Simulation summary

crystal & space group & system & theory & result \\
\hline
Sc$_2$RhO$_5$ & C2/c, No. 15 & - & r²SCAN & crystal density 4.88 g cm⁻³; energy relative to competing phases 100 meV atom⁻¹; cohesive energy of the solid 6.13 eV atom⁻¹ \\
RuTaO5 & Cc & - & r2SCAN+rVV10 & maximum magnetic moment on an individual atom 1.11 μ_B; magnetic polarization J 0.00 T; energy of the lowest non-ferromagnetic order relative to the ferromagnetic state -225 meV per magnetic atom \\
Pd3Sb2S6 & R-3m & no spin & vdW-DF3-opt2 & enthalpy of formation -0.24 eV atom⁻¹ \\
MnCo$_2$CuInSi & Pmmn, No. 59 & - & r²SCAN & crystal density 7.87 g cm⁻³; energy relative to competing phases 67 meV atom⁻¹; cohesive energy of the solid 4.22 eV atom⁻¹; D(E$_F$) 0.32 per eV per atom \\
Cu$_4$Fe$_2$O$_5$ & C2, No. 5 & - & HSE & magnetic moment per atom 0.00 μ_B/atom \\
CoWO3(CO3) & #14 & - & r2SCAN+U+rVV10 & mean atomic volume 10.4 Å3/atom \\
Ir$_3$SbO$_8$ & Immm, No. 71 & - & r²SCAN & calculated VBM–CBM gap 0.00 eV \\
Ag$_2$Hg$_2$GeO$_5$ & C2, No. 5 & - & r²SCAN & magnetic moment per atom 0.00 μ_B/atom \\
Ni$_3$HfO$_5$ & P3, No. 143 & - & r2SCAN+U & mean atomic volume 10.4 Å3/atom \\
Ag2ScInTe4 & I-4 & (101) surface & r²SCAN & specific surface energy 0.27 J/m2 \\
Mn$_9$Fe & C2/m, No. 12 & - & r²SCAN & shear modulus 50 GPa; modulus of elasticity 124 GPa \\
Co$_3$Pd$_5$ & P4/nmm, No. 129 & - & r²SCAN & crystal density 10.84 g cm⁻³; energy relative to competing phases 10 meV atom⁻¹; cohesive energy of the solid 4.35 eV atom⁻¹; D(E$_F$) 0.77 per eV per atom \\